Calculated properties

Q: What does DFT (r2SCAN) give for Ba3PdGa2 [C2/c]?
A: The states at the Fermi level is 0.47 per eV per atom.

Q: What does DFT (r2SCAN) give for LaPd2Al5 [Immm]?
A: The states at the Fermi level is 0.30 per eV per atom.

Task: estimate the DFT (r2SCAN) result for Ti2NiC [Cmcm, no. 63].
Answer: states at the Fermi level 0.42 per eV per atom

Task: estimate the DFT (r2SCAN) result for Mg2FeGa3 [Cmcm, no. 63].
Answer: states at the Fermi level 0.28 per eV per atom

Task: estimate the DFT (r2SCAN) result for Sc2ZrRh3 [Cmmm, no. 65].
Answer: states at the Fermi level 0.71 per eV per atom

Q: What does DFT (r2SCAN) give for YMg11Zn [C2/m, no. 12]?
A: The states at the Fermi level is 0.36 per eV per atom.

Q: What does DFT (r2SCAN) give for YFeGe [I4/mmm, no. 139]?
A: The states at the Fermi level is 0.55 per eV per atom.

Q: What does DFT (r2SCAN) give for Na2US3 [C2/m, no. 12]?
A: The states at the Fermi level is 0.16 per eV per atom.

Q: What does DFT (r2SCAN) give for Li2PdGa [F-43m, no. 216]?
A: The states at the Fermi level is 0.34 per eV per atom.

Task: estimate the DFT (r2SCAN) result for YPdSi2 [Pnma, no. 62].
Answer: states at the Fermi level 0.30 per eV per atom

Task: estimate the DFT (r2SCAN) result for SrMg6Sn2 [P4/mmm].
Answer: states at the Fermi level 0.30 per eV per atom

Q: What does DFT (r2SCAN) give for RhAgZn2 [P4/mmm]?
A: The states at the Fermi level is 0.20 per eV per atom.

Q: What does DFT (r2SCAN) give for AuGaAl [F-43m, no. 216]?
A: The states at the Fermi level is 0.28 per eV per atom.

Q: What does r²SCAN+rVV10 give for Ca2Mn2Si2C [I4/mmm]?
A: The states at the Fermi level is 0.33 per eV per atom.

Q: What does DFT (r2SCAN) give for Sc4GeC2 [Cmcm, no. 63]?
A: The states at the Fermi level is 0.24 per eV per atom.

Task: estimate the r²SCAN+rVV10 result for Ta2NiTe5 [Cmcm].
Answer: states at the Fermi level 0.22 per eV per atom